Computed values

InGaZnO4 (amorphous, quench rate = 270 K/ps), Zn atom (bonded to 4 O; 3.25 Å from the defect) at interstitial H (charge +1; as a hydroxyl; nearest metals Zn at 2.3 Å, In at 2.6 Å, Ga at 2.6 Å, Zn at 2.7 Å and In at 3.0 Å) by HSE06 on r2SCAN geometries (remark: such values missed their lab check; a learned potential made the glass; the sign means little, as η is near 1) => ⁶⁷Zn quadrupole coupling constant (C_Q) -19.1 MHz